First-principles data

## reaction Al(C2H5)2(dmap)* → Al(C2H5)(dmap)* + C2H5* on Al-terminated NiAl(100), dmap: 1-dimethylamino-2-propoxide
harmonic transition-state theory on r²SCAN+rVV10//rev-vdW-DF2 results
remark: the same calculation in rev-vdW-DF2 missed its lab check on barriers; no saddle was found on the path
200 °C forward rate constant, log10(k/s⁻¹): 13.0
300 °C forward rate constant, log10(k/s⁻¹): 13.1
400 °C forward rate constant, log10(k/s⁻¹): 13.1
log10 of the site-normalized backward rate constant in s⁻¹ at unit coverages, 300 °C: 5.7
log10 of the reactive uptake coefficient per gas-surface collision at T = 300 °C: 0.0